{"formula": "HfN", "sg": "Fm-3m", "case": "Ar migration by the interstitial mechanism, at rest Ar takes a site of N and pushes that atom out, at the highest saddle for diffusion in three dimensions, Ar next to 4 N and 6 Hf, host N displaced off the lattice sites", "xc": "DFT (r2SCAN)", "closest Ar-N contact [Å]": 2.38, "closest Ar-Hf contact [Å]": 2.40, "off-center displacement of Ar from the vacancy at the nearest ideal N site [Å]": 0.35}